DFT results

1. monoclinic Cr5Mn (110) in C2/m, 10.6 Å film: HSE (remark: doubtful: it includes the strain energy of another functional's geometry) surface energy γ 3.9 J/m2
2. monoclinic Cu2ZnSnSe3Te in Cm, phosphorus at the tellurium position, 1 in 4: GGA-PBEsol substitution energy E_sub 0.3 eV